At the SOGGA level, an Au-on-Ag substitution (Au<sub>Ag</sub>) (3-fold site) in Ag<sub>2</sub>BiO<sub>3</sub> [Pnn2] (1 in 8) (remark: doubtful: it includes the strain energy of another functional's geometry) shows a ΔE<sub>sub</sub> of 0.6 eV. According to r²SCAN, the (1 1 0) surface plane of In<sub>2</sub>HfCl<sub>2</sub>Br<sub>4</sub> [C2/m] (11.7 Å film) has a γ<sub>surf</sub> of 0.0 J/m². At the r²SCAN level, a Ge-on-S substitution (Ge<sub>S</sub>) in tetragonal silver gallium sulfide (1 in 16) (remark: doubtful: two programs disagree under PBEsol) shows a lattice constant c of 10.51 angstrom. At the GGA-PBEsol level, TaPd<sub>5</sub>Ag<sub>2</sub> [Fmmm] shows a V/N of 15 Å3/atom. At the MACE-MPA-0 (machine-learned potential) level, MgCN2 [R-3m] shows an enthalpy of formation of -0.7 eV per atom. In experiments on it, the formation enthalpy is -60.3 kcal/mol (298 K). According to GGA-PBEsol, Mg2PdAu3Zn10 [Cm] has an enthalpy of formation of -0.2 eV per atom. According to TPSS, Hf<sub>2</sub>Ti<sub>2</sub>P<sub>5</sub> [C2/m] has a density of states N(E) averaged over approximately E<sub>F</sub> ± 0.4 eV of 0.384 states/eV per atom and an E<sub>mix</sub> (ref. Ti<sub>4</sub>P<sub>5</sub> and Hf<sub>4</sub>P<sub>5</sub>, both I4/m) of 22.95 meV per atom. At the PET-OMat-S (machine-learned potential) level, TaPtZn2 [P4mm] shows a minimum optical phonon frequency ω<sub>min</sub> at the Γ point (imaginary modes negative) of 94.33 1/cm. At the HSE06 level, a neutral Te-on-S antisite (site 3 of 6) in MgZn3S3Te [P3m1] (48-atom cell, from the pure elements) (remark: doubtful: it includes the strain energy of another functional's geometry) shows a defect formation energy of 0.8 eV. At the r²SCAN level, NbV<sub>2</sub>Ga<sub>2</sub> [C2/m] shows an enthalpy of formation of -0.2 eV per atom. At the HSE06 level, the (110) surface of MgHfZrAg [P4mm] (4.5 Å film) (remark: doubtful: it includes the strain energy of another functional's geometry) shows a γ<sub>surf</sub> of 1.5 J/m². According to r²SCAN, a B-on-C substitution (B<sub>C</sub>) (next to 4 Nb and 1 Ta) in TaNbC<sub>2</sub> [P-3m1] (1 in 16) has a lattice parameter a of 3.706 angstrom, a lattice constant c of 8.870 angstrom, a mean distance between the dopant and its 5 nearest neighbours of 2.206 angstrom and a volume change per atom of 0.579 %.